First-principles data

Crystal  Case  Method  d(Si–Ge) at the TS (bond formed) [Å]  d(H–Ge) at the TS (bond formed) [Å]  Transition-state interatomic distance of the Si–H bond broken in the reaction [Å]  Lower bound on the imaginary frequency of the transition state [1/cm]
clean Si(001)-2×1  reaction SiH4(g) → SiH3* + H* (dissociative adsorption) at neighbouring atoms of two dimers in one row (bare Ge and bare Ge), 2.36 nm² cell  r²SCAN+rVV10  2.79  1.80  1.71  317